Calculated properties

At the r2SCAN level, a neutral boron vacancy defect in hexagonal YPt2B (P6_222) (B-rich) shows an E_f (unrelaxed) of 1.75 eV and a change in total magnetization of 0.0 μ_B. At the r2SCAN level, a configurationally random alloy of Rh0.75Zr2.25N4 (Pnma) shows a heat of formation of -1.12 eV per atom. At the r2SCAN level, a (100)-oriented surface of orthorhombic Sr2BN2F (Pnma) (Sr termination above F) shows a displacement of surface strontium atoms away from the middle of the slab of -0.27 Å. At the r2SCAN+rVV10 level, a (0001)-oriented surface of trigonal tricalcium diarsenide (P-3m1) (Ca termination above As) shows a surface energy γ of 0.62 J m-2. According to r2SCAN, a configurationally random alloy of RuGe0.25Si0.75 (P2_13) has a heat of formation of -0.55 eV per atom. According to DD-RSH-CAM, the germanium self-interstitial in triclinic MgGe2O5 (P-1) (remark: further charges may be stable) has an E(4+/2+) - E_VBM of 4.32 eV, an E_CBM - E(4+/2+) of 2.09 eV, an E(2+/0) - E_VBM of 4.52 eV and an E_CBM - E(2+/0) of 1.89 eV. At the r2SCAN level, a (001)-oriented surface of beta-ditin pyrophosphate (P-1) (Sn termination above O, from the bulk band edges) shows a valence band maximum below the vacuum level of 6.48 eV. According to r2SCAN, a (010)-oriented surface of monoclinic zinc metaborate (C2/c) (Zn termination above 2 O) has a surface energy γ of 0.76 J m-2.